Crystal; Symmetry; Case; Method; Remark; Electron affinity [eV]
ScSbSe2Te; -; neutral Se vacancy (next to 2 Sb and 1 Sc) in a sheet, 30-atom cell; HSEsol; doubtful; 4.17
FrKCl2(11-20) surface; R-3m, rhombohedral; 7.0 Å film; r²SCAN+D3(BJ); -; 1.11
AgZnGaTe3(010) surface; Cm, monoclinic; 8.7 Å film; AM05; -; 3.41
VSn2PtS8; Cm; sheet, 1 layer; r²SCAN+D3(BJ); doubtful; 5.58
TlMnVCl6(11-20) surface; P312, trigonal; 6.3 Å film; DFT-HSE06; -; 4.53
ordered Cd0.5Hg0.5S(110) surface; I-42d, tetragonal; 8.3 Å film; TASK; -; 3.87
HfGeO4; P-421m; (100) surface, 6.9 Å film; DFT-HSE06; -; 3.70
YAlCO(11-20) surface; R-3m, rhombohedral; 5.2 Å film; DFT (LDA); -; 3.26
MgZn2SSe2(100) surface; I-4m2, tetragonal; 6.0 Å film; DFT-PBEsol; -; 3.66
InAl4P5; I-4; (100) surface, 8.8 Å film; DFT-r2SCAN; -; 5.03
Pb2HgS2I2; C2/m; (010) surface, 8.9 Å film; DFT-PBEsol; -; 3.64
Ga2BAs2Sb(100) surface; Imm2, orthorhombic; 9.7 Å film; HSEsol+SOC; -; 4.13